Simulation summary

| formula | space group | case | method | remark | result |
|---|---|---|---|---|---|
| Na3 Nb1 Se4 | #43 | (110) slab | r2SCAN+rVV10 | perhaps lowered by a distortion | surface energy 0.33 J/m2 |
| Al2 Ga1 N5 Si1 Zn1 | #4 | - | HSE06 | - | theoretical least direct gap 4.86 eV; theoretical band gap with spin-orbit coupling 4.85 eV; energy above competing phases 7 meV/atom |
| As3 Bi1 Ga4 | #215 | - | r2SCAN+rVV10 | - | shear modulus 39 GPa; Young's modulus 98 GPa |
| Hg1 Ir1 Zr1 | #63 | (021) slab | LDA | - | surface energy 1.68 J/m2 |
| Cs1 Mo1 O7 Re1 | #36 | temperature: 300 | PET-MAD, anharmonic (SCPH), static frequency at 300 K, on a structure that the potential relaxed and DFT didn't | - | static frequency of the lowest optical mode at Γ at 300 K by SCPH in a learned potential 28 cm⁻¹ |
| Ba1 Hf1 Li2 S4 | #121 | - | r2SCAN+rVV10 | - | volume 23.6 Å³/atom |
| Sc2SnO | P3121 | (01-12) surface | r2SCAN | perhaps lowered by a distortion | surface energy 1.02 J/m2 |
| As2 Ca9 Se6 | #162 | neutral Se monovacancy (V_Se) | r2SCAN | - | change of the net moment by a vacancy 1.99 μB |
| Ca3 O6 Te1 | #148 | - | HSE06 | - | theoretical least direct gap 5.31 eV; theoretical band gap with spin-orbit coupling 5.02 eV |
| As10 Cd1 Cs4 Sb4 | #5 | - | r2SCAN+rVV10 | - | volume 39.8 Å³/atom |
| As2 O3 | #56 | F-on-O substitution (F_O) | the study of a defect (r2SCAN+rVV10, against HSE06's band edges, with one trapped carrier's self-interaction removed) | - | defect's formation energy in mid-gap, under the growth that favours it 0.61 eV |
| Nb5Se4 | I4/m | - | r2SCAN | - | formation energy -0.80 eV/atom |
| N2 Sc1 Ti1 | #129 | - | r2SCAN | - | volume 10.4 Å³/atom |
| Te4 Tl4 Zr1 | #148 | - | r2SCAN+rVV10 | - | formation energy -0.56 eV/atom |
| Cu1 K1 Rb1 Te4 V1 | #13 | neutral Cu monovacancy (v_Cu) | r2SCAN+rVV10 | - | change of the net moment by a vacancy 0.00 μB |
| Al1 Co1 O3 | #33 | (100) slab | r2SCAN | with the H2O and NH3 split | adsorption energy of H2O on a metal or metalloid ion less that of NH3 -0.69 eV |
| B2 Ba3 O6 | #167 | - | r2SCAN | - | net magnetic moment 0.00 μB/atom |
| Cr1 Mo2 O12 Sc2 | #42 | (010) slab | r2SCAN+rVV10 | - | semilocal ionisation energy 8.98 eV; semilocal electron affinity 7.25 eV |
| Al2 In1 Ta1 | #139 | - | r2SCAN | - | bulk modulus 131 GPa |
| F6 Mn2 O1 Sr2 | #227 | - | r2SCAN+rVV10 | - | electrons' distance to the next band at their edge 0.97 eV; holes' least distance to the next band, among the states near their edge 0.00 eV; hole mass in the lightest direction 4.30 mₑ; hole mass in the heaviest direction 4.30 mₑ; distance from the holes' edge to the other spin's 0.00 eV; holes' distance to the next band at their edge 0.00 eV |
| Be1 N3 P1 Zn1 | #9 | (110) slab | r2SCAN | - | surface energy 1.98 J/m2 |
| Au1 S2 Tm1 | #166 | - | HSE06 | 4f levels left out | theoretical band gap 2.74 eV |
| ThPtSn | F-43m | - | r2SCAN+rVV10 | - | formation energy -1.16 eV/atom |
| Co3Al2Si | P-3m1 | (10-10) surface | r2SCAN | - | surface energy 2.38 J/m2 |